First-principles data

Calculations on the gas-phase reaction Rh(cod)Cp → Rh(cod) + Cp (cod: 1,5-cyclooctadiene) with a collision-limit estimate on CCSD(T)//PBE0-D3(BJ) with Lindemann falloff (remark: not checked against measurements) yield an upper-limit log10 k (k in s⁻¹) at 300 °C with 100 Pa of N2 as bath gas of -17.4.
With transition-state theory on r²SCAN+rVV10, we obtain for the reaction AlEt3 → AlEt2* + Et* (AlEt3 = triethylaluminium) at a full inhibitor layer of (dimethylamino)trimethylsilane (bound by SiMe3(NMe2) → SiC5H14N* + ½ H2; 2.0 per nm²) on clean W(110) (1.48 nm² cell, gas at 10 Pa) (remark: not checked against measurements; from a constrained structure, not a true saddle; the top may be a constrained point on the way into the layer; with estimated vibrations) an Arrhenius E_a of the reaction from the adsorbed state at 250 °C of 0.61 eV, a log10 A (s⁻¹), reaction from the adsorbed state, 250 °C of 12.1, a log10 of the rate constant from the adsorbed state in s⁻¹ at 250 °C of 6.2, a base-10 logarithm of the reverse rate coefficient in s⁻¹ at 250 °C of 0.0 and a log10 of forward reaction events per site per second at 250 °C, disregarding the reverse reaction of -1.6.
With r²SCAN, we obtain for Ta at the coincidence boundary between Ru (0001) and trigonal α-quartz SiO2 (0001) terminated by O (substituting on the most compressed Ru site, one solute atom per 0.82 nm², matched at 13:4 surface cells, rotated by 13.9°, SiO2 strained by -0.9% and -0.9%) (remark: not checked against measurements; an idealized interface, with no sites tried inside the SiO2; a lower, rearranged form isn't counted) an E_seg relative to a substitutional site in bulk Ru (negative if bound) of -1.85 eV.
Calculations on the MoSe2 monolayer supported on a polar α-In2Se3-like In2S3 monolayer (2×2 on √3×√3 cells, rotated by 30°, the polar layer strained to fit, the polar layer's dipole towards MoSe2, which lies on its fourfold side) with rev-vdW-DF2 with spin-orbit coupling (remark: not checked against measurements) yield a valence band maximum relative to the vacuum above (at K in the supercell's folded zone) of -5.440 eV, a layer 1 contribution to the VBM (layers counted from the bottom) of 0.00 %, a layer 2 contribution to the VBM (layers counted from the bottom) of 100 %, an energy of the conduction band bottom at the supercell zone center relative to the top-side vacuum of -4.315 eV, a contribution of layer 1 from the bottom to the conduction band minimum of 91 % and a contribution of layer 2 from the bottom to the conduction band minimum of 9 %.